First-principles data

When anatase hafnium oxide (I4<sub>1</sub>/amd) is calculated with LDA (remark: doubtful: it includes the strain energy of another functional's geometry), the ΔE relative to P21/c is 71.38 meV/atom.